Simulation summary

r²SCAN predicts that interstitial Cu at the core of the 90° Shockley partial dislocation with Sb core atoms in cubic GaSb (gallium antimonide) (space group F-43m) (Burgers vector 1/6⟨112⟩, line along ⟨110⟩, glide plane (111), core structure: glide set, with the double-period reconstruction, one defect per 17.3 Å of line) has a nearest-neighbor distance of Cu at the dislocation core, charge state -3 of 2.32 Å, a Löwdin charge on Cu at the dislocation core in charge state -3 of 0.70 e, a lowest-energy site to core center distance (q = -3) of 2.8 Å and a percentage excess in Voronoi volume, in the pristine core, at its preferred site in charge state -3 of 3.8 %.

r²SCAN predicts that interstitial Cu atom at an edge-type threading dislocation (a-type) in hexagonal ZnO (zinc(II) oxide) (space group P6_3mc) (Burgers vector 1/3⟨11-20⟩, line along [0001], glide plane (1-100), core structure: 8 ring, one defect per 10.4 Å of line) has a nearest-neighbor distance of Cu in bulk, q = +1 of 1.80 Å and a Lowdin charge of Cu, bulk defect in charge state +1 of 0.62 e.

r²SCAN predicts that copper interstitial at the In-core Lomer edge dislocation in cubic InP (indium(III) phosphide) (space group F-43m) (Burgers vector 1/2⟨110⟩, line along ⟨110⟩, glide plane (001), core structure: 5/7 ring, one defect per 16.7 Å of line) (remark: the crystal between the cell's cores is strongly sheared) has a nearest-neighbor distance of Cu at the dislocation core, charge state +1 of 2.31 Å, a Löwdin charge on Cu at the dislocation core in charge state +1 of 0.80 e, a lowest-energy site to core center distance (q = +1) of 4.9 Å and a percentage excess in Voronoi volume, in the pristine core, at its preferred site in charge state +1 of -3.8 %.